Simulation summary

Crystal & Space group & Functional & Mixing enthalpy with respect to Pm-3m CsSnI3 and Pm-3m CsPbI3 [meV/atom] \\
\hline
PbSnCs2I6 & P4/mmm, no. 123 & optB88-vdW & 0.768 \\